DFT results

- YB3O6 (space group Ibam): r2SCAN meta-GGA frequency ω of the strongest infrared-active mode 1379 cm-1, intensity of the strongest infrared line 2265 km/mol, total integrated IR intensity 10054 km/mol, frequency of the highest polar LO mode 1544 cm-1
- VBr$_2$ (vanadium(II) bromide) (space group P$\bar{3}$m1, No. 164): r²SCAN+U+rVV10 and HSE06 frequency ω of the strongest infrared-active mode 222 cm-1, intensity of the strongest infrared line 192 km/mol, total integrated IR intensity 219 km/mol, frequency of the highest polar LO mode 268 cm-1
- CaAgScF$_6$ (space group P4$_2$nm, No. 102): r2SCAN meta-GGA frequency ω of the strongest infrared-active mode 432 cm-1, intensity of the strongest infrared line 1349 km/mol, total integrated IR intensity 2946 km/mol, frequency of the highest polar LO mode 564 cm-1
- PdP2O6 (space group Pmna): r2SCAN meta-GGA frequency ω of the strongest infrared-active mode 1020 cm-1, intensity of the strongest infrared line 2631 km/mol, total integrated IR intensity 7475 km/mol, frequency of the highest polar LO mode 1293 cm-1
- YbMoO4Cl (space group P-1): r²SCAN and HSE06 frequency ω of the strongest infrared-active mode 891 cm-1, intensity of the strongest infrared line 1657 km/mol, total integrated IR intensity 5787 km/mol, frequency of the highest polar LO mode 1004 cm-1
- BaAgAuGeSe$_4$ (space group C2, No. 5): r²SCAN+rVV10 and r²SCAN frequency ω of the strongest infrared-active mode 259 cm-1, intensity of the strongest infrared line 193 km/mol, total integrated IR intensity 1010 km/mol, frequency of the highest polar LO mode 292 cm-1
- Ga3AlSb4 (space group P-43m): r²SCAN+rVV10 and r²SCAN frequency ω of the strongest infrared-active mode 220 cm-1, intensity of the strongest infrared line 566 km/mol, total integrated IR intensity 968 km/mol, frequency of the highest polar LO mode 324 cm-1
- YCrTeO$_6$ (space group P$\bar{3}$1c, No. 163): r²SCAN+U and HSE06 frequency ω of the strongest infrared-active mode 473 cm-1, intensity of the strongest infrared line 2331 km/mol, total integrated IR intensity 6818 km/mol, frequency of the highest polar LO mode 750 cm-1
- SnGe$_2$O$_6$ (space group C2/c, No. 15): r2SCAN meta-GGA frequency ω of the strongest infrared-active mode 666 cm-1, intensity of the strongest infrared line 1071 km/mol, total integrated IR intensity 5998 km/mol, frequency of the highest polar LO mode 1005 cm-1
- anti-Ruddlesden–Popper Ca$_4$Bi$_2$O: r²SCAN+rVV10 and r²SCAN frequency ω of the strongest infrared-active mode 328 cm-1, intensity of the strongest infrared line 1823 km/mol, total integrated IR intensity 3835 km/mol, frequency of the highest polar LO mode 374 cm-1
- SrP3 (space group C2/m): r2SCAN meta-GGA frequency ω of the strongest infrared-active mode 431 cm-1, intensity of the strongest infrared line 167 km/mol, total integrated IR intensity 698 km/mol, frequency of the highest polar LO mode 442 cm-1
- Sr$_3$LaP$_3$ (space group P2$_1$3, No. 198): r²SCAN+rVV10 and r²SCAN frequency ω of the strongest infrared-active mode 153 cm-1, intensity of the strongest infrared line 1657 km/mol, total integrated IR intensity 4580 km/mol, frequency of the highest polar LO mode 297 cm-1
- In2S3 (space group I41/amd): r2SCAN meta-GGA frequency ω of the strongest infrared-active mode 212 cm-1, intensity of the strongest infrared line 408 km/mol, total integrated IR intensity 2070 km/mol, frequency of the highest polar LO mode 360 cm-1
- AgMgP2O7 (space group C2): r²SCAN and HSE06 frequency ω of the strongest infrared-active mode 1003 cm-1, intensity of the strongest infrared line 3098 km/mol, total integrated IR intensity 10013 km/mol, frequency of the highest polar LO mode 1246 cm-1
- Ba3Lu2O6 (space group I4/mmm): r2SCAN meta-GGA frequency ω of the strongest infrared-active mode 239 cm-1, intensity of the strongest infrared line 2658 km/mol, total integrated IR intensity 7821 km/mol, frequency of the highest polar LO mode 648 cm-1
- Cr$_2$Ti$_4$O$_{11}$ (space group P$\bar{1}$, No. 2): r²SCAN+U and HSE06 frequency ω of the strongest infrared-active mode 220 cm-1, intensity of the strongest infrared line 4758 km/mol, total integrated IR intensity 29274 km/mol, frequency of the highest polar LO mode 827 cm-1